a free-standing (001) film of 6 cation layers cut from monoclinic (P21/c) HfO2, with 1 × (3 O replaced by 2 N) on each face per 26 Å² cell
functional: HSE06 on r²SCAN+rVV10 geometries
remark: not checked against measurements; the k-mesh can miss a band edge
E_vac − E_VBM averaged over both surfaces: 7.48 eV
χ (mean of both faces): 2.83 eV
calculated electronic band gap (counting any surface states): 4.65 eV

free-standing (-111) slab of monoclinic (P21/c) ZrO2 with 5 cation layers, HCl coverage of 3 per 44 Å² on each side
functional: r²SCAN+rVV10
remark: the same calculation in HSE06 missed its lab check; sensitive to the arrangement of H; the k-mesh can miss a band edge
ionization energy from the bulk VBM averaged over both surfaces: 8.77 eV